Calculated properties

reaction HCOOH* → HCO* + OH* on Rh(111) precovered with 2.5 Me-amd per nm², 1.57 nm² cell, Me-amd: N,N'-dimethylacetamidinate / RPBE//rev-vdW-DF2 (remark: the barrier may be too high, as the path starts above the reactants' lowest state) / ETS − EIS, with the adsorbed reactant as initial state: 1.18 eV / transition-state energy relative to the separately adsorbed products: 0.66 eV
reaction Ir(MeCp)(cod)* → Ir(cod)* + (MeCp)* on Ir(211) precovered with 7.7 O per nm², 1.82 nm² cell, cod: 1,5-cyclooctadiene / optB88-vdW//rev-vdW-DF2 (remark: the same calculation in rev-vdW-DF2 missed its lab check on clean surfaces' barriers; an adsorbed state may be short-lived) / ETS − EIS, with the adsorbed reactant as initial state: 0.49 eV